Computed values

formula, symmetry, theory, shear modulus [GPa], Young's modulus [GPa]
Ca4Ta2O9, #14, r2SCAN, 77, 195
V2CSe2, P-3m1, r2SCAN, 35, 86
MgZr8Al2Pb3SnN4, #6, r2SCAN, 51, 132
Ti3Au2B4, P-3m1, r2SCAN, 112, 281